Calculated properties

Compound & Symmetry & Functional & E$_f$ [eV per atom] & observed \\
\hline
HLiRh & P4/mmm & r2SCAN & -0.23 & - \\
Cd$_3$Se$_4$Tl$_2$ & C222 & HSEsol & -0.50 & - \\
Mg$_2$S$_4$Sn & Pmn2$_1$ & r2SCAN & -1.11 & - \\
Ca$_2$Ni$_5$Sb$_5$Zr$_3$ & I-4m2 & PBE & -0.71 & - \\
InSe$_6$Si$_2$Tl & P1 & r2SCAN+rVV10 & -0.59 & - \\
Cu$_4$Ge$_4$Zr$_3$ & Immm & r2SCAN & -0.52 & - \\
S$_2$Sb$_2$Se & P2$_1$ & r2SCAN+rVV10 & -0.26 & - \\
Nb$_2$O$_8$Sr$_3$ & R-3m & r2SCAN & -3.14 & - \\
BaNdO$_6$Ti$_2$ & P4/mmm & PBE & -3.13 & - \\
chalcopyrite lithium indium telluride & - & r2SCAN+rVV10 & -0.75 & - \\
RbAuI2 & C2/m & r2SCAN+rVV10 & -0.82 & - \\
RbKPdI6 & F-43m & HSEsol & -0.84 & - \\
YTe2 & P4/nmm & r2SCAN & -1.34 & - \\
B1 scandium monosulfide & - & r2SCAN+D4 & -2.16 & formation enthalpy -413 kJ/mol (NaCl type, 298 K) \\
Co$_2$Na$_5$S$_5$ & I4mm & r2SCAN & -0.96 & - \\
ZnBr2 & R-3m & r2SCAN+rVV10 & -0.97 & ZnBr2 (I41/acd): formation enthalpy -328.7 kJ/mol (298 K) \\
Bi$_2$CoHfO$_6$ & P2$_1$/c & r2SCAN+U & -2.05 & - \\
palladium monoxide & P4$_2$/m & PBE & -0.39 & PdO (P42/mmc): formation enthalpy -0.59885 eV/atom (298 K) \\
B$_2$NbNi$_2$W & P2$_1$/m & PBE & -0.48 & - \\
Br$_2$ClNbO & C2 & vdW-DF3-opt2 & -1.49 & - \\
LaTaO4 & I41/amd & r2SCAN & -3.42 & - \\
U2Rh2Sn & P4/mbm & PBE & -0.46 & - \\
BiCdIO$_2$ & Cc & r2SCAN+rVV10 & -1.18 & - \\
AsAuNa$_2$ & Cmcm & HSE06 & -0.53 & - \\